Computed values

regular Si-O bond near the interface of nitrided SiO2 on 4H-SiC(11-20), 0.7 Å into the amorphous SiO2 from interface 1, total charge 0, reaction: Si-O + HF → Si-F + H-O / HISS (remark: one path at one site in one model; an end point may not be fully relaxed; the path dips below its end; not checked against measurements) / final-state energy, EFS, with the bare neutral site and HF in the gas phase as the energy zero: 1.13 eV
O-vacancy defect near the interface between GeO₂ and Ge(001), 0.6 Å into the amorphous GeO2 from interface 1, total charge 0, reaction: Ge-Ge + HF → Ge-F + H-Ge / DFT (r2SCAN) (remark: one path at one site in one model; the bonds that change differ from those named; may include a change elsewhere in the stack; the products have a lower arrangement; not checked against measurements) / final-state energy, EFS, with the bare neutral site and HF in the gas phase as the energy zero: -1.14 eV